Simulation summary

hybrid DFT (HSE06) run on tetragonal (P42/nmc) HfO2 with Al on 12.5% of the cation sites and compensating vacancies on 3.12% of the O sites, with the dopants filling adjacent cation planes in turn, normal to the polar phase's c axis, stress-free, Hf28Al4O62 cell (remark: not checked against measurements; the tetragonal cell is distorted, and is tetragonal only on average) finished: shortest edge of the pseudocubic cell = 5.030 Å, middle edge of the pseudocubic cell = 5.072 Å, longest edge of the pseudocubic cell = 5.211 Å
DFT (r2SCAN) run on monoclinic Hf₀.₅Zr₀.₅O₂ of space group P21/c doped with La (12.5% of cation sites) and Ti (6.25% of cation sites), compensated by vacancies on 3.12% of O sites, 0 GPa, Hf₁₃Zr₁₃La₄Ti₂O₆₂ quasirandom supercell, single configuration (remark: not checked against measurements) finished: shortest edge of the pseudocubic cell = 5.183 Å, middle edge of the pseudocubic cell = 5.219 Å, longest edge of the pseudocubic cell = 5.365 Å
DFT (r2SCAN) run on (In, Nb)-codoped t-HfO₂ (P42/nmc) with dopants on 3.12% and 3.12% of cation sites, respectively, 0 GPa, Hf₃₀InNbO₆₄ quasirandom supercell, single configuration (remark: not checked against measurements) finished: shortest edge of the pseudocubic cell = 5.063 Å, middle edge of the pseudocubic cell = 5.072 Å, longest edge of the pseudocubic cell = 5.217 Å
DFT (r2SCAN) run on (Y, Ta):ZrO₂, antipolar orthorhombic Pbca, Y/(all cations) = 6.25%, Ta/(all cations) = 6.25%, epitaxially strained to the (001) plane of the polar phase at 0% biaxial strain, in its own lowest-energy orientation, single Zr₂₈Y₂Ta₂O₆₄ SQS (remark: not checked against measurements) finished: shortest edge of the pseudocubic cell = 5.054 Å, middle edge of the pseudocubic cell = 5.080 Å, longest edge of the pseudocubic cell = 5.290 Å
hybrid DFT (HSE06) run on monoclinic (P21/c) HfO₂ where Nb occupies 12.5% of the cation sites and N occupies 6.25% of the anion sites, 0 GPa, Hf₂₈Nb₄O₆₀N₄ quasirandom supercell, single configuration (remark: not checked against measurements) finished: shortest edge of the pseudocubic cell = 5.104 Å, middle edge of the pseudocubic cell = 5.153 Å, longest edge of the pseudocubic cell = 5.293 Å
r2SCAN+rVV10 run on polar orthorhombic (Pca21) Hf0.5Zr0.5O2 with Mg on 3.12% of the cation sites and compensating vacancies on 1.56% of the O sites, clamped to the polar phase's (001) plane at -2% biaxial strain, in its own lowest orientation, one quasi-random Zr16Hf15MgO63 cell (remark: not checked against measurements) finished: shortest edge of the pseudocubic cell = 4.937 Å, middle edge of the pseudocubic cell = 5.137 Å, longest edge of the pseudocubic cell = 5.264 Å
r2SCAN+rVV10 run on polar orthorhombic (Pca21) ZrO2 with Sr on 3.12% of the cation sites and compensating vacancies on 1.56% of the O sites, clamped to the polar phase's (001) plane at +3% biaxial strain, in its own lowest orientation, one quasi-random Zr31SrO63 cell (remark: not checked against measurements) finished: shortest edge of the pseudocubic cell = 4.979 Å, middle edge of the pseudocubic cell = 5.218 Å, longest edge of the pseudocubic cell = 5.440 Å
DFT (r2SCAN) run on P21/c HfO₂ with 6.25% of the cations replaced by Ce, epitaxially strained to the (111) plane of the polar phase at +2% biaxial strain, in its own lowest-energy orientation, single Hf₃₀Ce₂O₆₄ SQS (remark: not checked against measurements) finished: shortest edge of the pseudocubic cell = 4.979 Å, middle edge of the pseudocubic cell = 5.139 Å, longest edge of the pseudocubic cell = 5.334 Å
DFT (LDA) run on tetragonal (P42/nmc) HfO2 with Si on 6.25% of the cation sites, clamped to the polar phase's (111) plane at 0% biaxial strain, in its own lowest orientation, one quasi-random Hf30Si2O64 cell (remark: not checked against measurements; the tetragonal cell is distorted, and is tetragonal only on average) finished: shortest edge of the pseudocubic cell = 5.007 Å, middle edge of the pseudocubic cell = 5.024 Å, longest edge of the pseudocubic cell = 5.146 Å
hybrid DFT (HSE06) run on monoclinic (P21/c) ZrO2 with Ba on 3.12% of the cation sites and Ta on 6.25% of the cation sites, stress-free, one quasi-random Zr29Ta2BaO64 cell (remark: not checked against measurements) finished: shortest edge of the pseudocubic cell = 5.167 Å, middle edge of the pseudocubic cell = 5.213 Å, longest edge of the pseudocubic cell = 5.330 Å
DFT (r2SCAN) run on Ce-substituted Hf₀.₅Zr₀.₅O₂ with the tetragonal P42/nmc structure and an Ce cation fraction of 6.25%, epitaxially strained to the (111) plane of the polar phase at +1% biaxial strain, in its own lowest-energy orientation, single Hf₁₅Zr₁₅Ce₂O₆₄ SQS (remark: not checked against measurements; the tetragonal cell has distorted in this method) finished: shortest edge of the pseudocubic cell = 5.107 Å, middle edge of the pseudocubic cell = 5.119 Å, longest edge of the pseudocubic cell = 5.248 Å
DFT (PBEsol) run on monoclinic (P21/c) ZrO2 with Ce on 12.5% of the cation sites, with the dopants filling adjacent cation planes in turn, normal to the polar phase's c axis, stress-free, Zr28Ce4O64 cell finished: shortest edge of the pseudocubic cell = 5.181 Å, middle edge of the pseudocubic cell = 5.252 Å, longest edge of the pseudocubic cell = 5.346 Å
r2SCAN+rVV10 run on tetragonal (P42/nmc) ZrO2 with Ti on 6.25% of the cation sites, clamped to the polar phase's (111) plane at -1% biaxial strain, in its own lowest orientation, one quasi-random Zr30Ti2O64 cell (remark: not checked against measurements) finished: shortest edge of the pseudocubic cell = 5.063 Å, middle edge of the pseudocubic cell = 5.066 Å, longest edge of the pseudocubic cell = 5.223 Å
r2SCAN+rVV10 run on (La, Ta):ZrO₂, antipolar orthorhombic Pbca, La/(all cations) = 12.5%, Ta/(all cations) = 12.5%, 0 GPa, Zr₂₄La₄Ta₄O₆₄ quasirandom supercell, single configuration (remark: not checked against measurements) finished: shortest edge of the pseudocubic cell = 5.097 Å, middle edge of the pseudocubic cell = 5.144 Å, longest edge of the pseudocubic cell = 5.292 Å
DFT (r2SCAN) run on antipolar orthorhombic (Pbca) HfO2 with Zr on 25% of the cation sites, with the dopants filling adjacent cation planes in turn, normal to the polar phase's c axis, Hf₂₄Zr₈O₆₄ supercell, zero stress finished: shortest edge of the pseudocubic cell = 5.016 Å, middle edge of the pseudocubic cell = 5.071 Å, longest edge of the pseudocubic cell = 5.239 Å
DFT (r2SCAN) run on t-HfO₂ (P42/nmc) with 3.12% N on the anion sites and 1.56% compensating O vacancies (per O site), lattice-matched to the (111) plane of the polar phase at -2% biaxial strain, in its own lowest-energy orientation, Hf₃₂O₆₁N₂ supercell (remark: not checked against measurements; the tetragonal cell is distorted, and is tetragonal only on average) finished: shortest edge of the pseudocubic cell = 5.074 Å, middle edge of the pseudocubic cell = 5.090 Å, longest edge of the pseudocubic cell = 5.214 Å
DFT (r2SCAN) run on antipolar orthorhombic (Pbca) ZrO2 with Sc on 12.5% of the cation sites and compensating vacancies on 3.12% of the O sites, stress-free, one quasi-random Zr28Sc4O62 cell (remark: not checked against measurements) finished: shortest edge of the pseudocubic cell = 5.056 Å, middle edge of the pseudocubic cell = 5.123 Å, longest edge of the pseudocubic cell = 5.230 Å
r2SCAN+rVV10 run on Sr-doped m-HfO₂ (P21/c), 6.25 cat% Sr, with 3.12% compensating O vacancies, 0 GPa, Hf₃₀Sr₂O₆₂ quasirandom supercell, single configuration (remark: not checked against measurements) finished: shortest edge of the pseudocubic cell = 5.129 Å, middle edge of the pseudocubic cell = 5.187 Å, longest edge of the pseudocubic cell = 5.307 Å
DFT (PBEsol) run on antipolar orthorhombic (Pbca) Hf₀.₅Zr₀.₅O₂ doped with 6.25 cat.% Ti, epitaxially strained to the (111) plane of the polar phase at 0% biaxial strain, in its own lowest-energy orientation, single Hf₁₅Zr₁₅Ti₂O₆₄ SQS (remark: not checked against measurements) finished: shortest edge of the pseudocubic cell = 4.995 Å, middle edge of the pseudocubic cell = 5.046 Å, longest edge of the pseudocubic cell = 5.224 Å
DFT (LDA) run on monoclinic (P21/c) HfO2 with Sc on 6.25% of the cation sites and compensating vacancies on 1.56% of the O sites, clamped to the polar phase's (111) plane at -2% biaxial strain, in its own lowest orientation, one quasi-random Hf30Sc2O63 cell (remark: not checked against measurements; the monoclinic phase is strongly distorted) finished: shortest edge of the pseudocubic cell = 4.982 Å, middle edge of the pseudocubic cell = 5.091 Å, longest edge of the pseudocubic cell = 5.267 Å
DFT (LDA) run on P21/c HfO₂ with N substituting on 3.12% of anion sites, charge-balanced by O vacancies at 1.56% site concentration, Hf₃₂O₆₁N₂ supercell, zero stress (remark: not checked against measurements) finished: shortest edge of the pseudocubic cell = 5.060 Å, middle edge of the pseudocubic cell = 5.136 Å, longest edge of the pseudocubic cell = 5.225 Å
DFT (LDA) run on antipolar orthorhombic HfO₂ (space group Pbca) in which yttrium and germanium substitute for 12.5% and 6.25% of the cations, respectively, and 3.12% of the oxygen sites are left empty to compensate, 0 GPa, Hf₂₆Y₄Ge₂O₆₂ quasirandom supercell, single configuration (remark: not checked against measurements) finished: shortest edge of the pseudocubic cell = 5.007 Å, middle edge of the pseudocubic cell = 5.038 Å, longest edge of the pseudocubic cell = 5.170 Å
DFT (r2SCAN) run on Al-doped m-ZrO₂ (P21/c), 6.25 cat% Al, with 1.56% compensating O vacancies, 0 GPa, Zr₃₀Al₂O₆₃ quasirandom supercell, single configuration (remark: not checked against measurements) finished: shortest edge of the pseudocubic cell = 5.152 Å, middle edge of the pseudocubic cell = 5.177 Å, longest edge of the pseudocubic cell = 5.337 Å
hybrid DFT (HSE06) run on monoclinic (P21/c) ZrO2 with Li on 6.25% of the cation sites and compensating vacancies on 4.69% of the O sites, stress-free, one quasi-random Zr30Li2O61 cell (remark: not checked against measurements) finished: shortest edge of the pseudocubic cell = 5.153 Å, middle edge of the pseudocubic cell = 5.169 Å, longest edge of the pseudocubic cell = 5.317 Å